DFT results

We ran r2SCAN+rVV10 on Co3S5Ti (Cm, #8) and found that its average volume per atom is 17.8 Å3/atom. When B4CoSc (Pbam, #55) is calculated with r²SCAN, the mass density is 4.76 g/cm³, the signed distance to the hull of all other phases (positive above) is -39 meV/atom, the atomisation energy per atom is 6.24 eV/atom and the total DOS at the Fermi energy is 0.31 per eV per atom. We ran r²SCAN on AgCuO4Y2 (R-3m, #166) and found that its mass density is 5.39 g/cm³, its signed distance to the hull of all other phases (positive above) is 76 meV/atom and its atomisation energy per atom is 5.83 eV/atom. When GaSi5 (Cmce, #64) is calculated with r²SCAN, the heat of formation is 0.02 eV/atom. When Cu2PtSi (Cmcm, #63) is calculated with r²SCAN, the average volume per atom is 13.0 Å3/atom. When a MnO6Ru2(101) slab (P42/mnm, #136) is calculated with r²SCAN, the surface energy is 1.81 J/m². We ran r2SCAN+U on B2CoO6Y (Pbcn, #60) (spin-restricted) and found that its heat of formation is -2.58 eV/atom. When CoGa2KMnP (P4/nmm, #129) is calculated with r²SCAN, the mass density is 4.34 g/cm³, the signed distance to the hull of all other phases (positive above) is 163 meV/atom, the atomisation energy per atom is 3.26 eV/atom and the total DOS at the Fermi energy is 0.59 per eV per atom. When Co2Th (P42/mmc, #131) is calculated with r²SCAN, the net spin moment is 0.00 Bohr magnetons per atom. We ran HSE on Be15Al4O21 (P31m) and found that its average volume per atom is 7.9 Å3/atom. When BiO5Ru (P21, #4) is calculated with r2SCAN+rVV10, the average volume per atom is 12.9 Å3/atom. We ran r2SCAN+U on bismuth nickel manganese oxide (R3, #146) and found that its mass density is 8.80 g/cm³ and its signed distance to the hull of all other phases (positive above) is 17 meV/atom.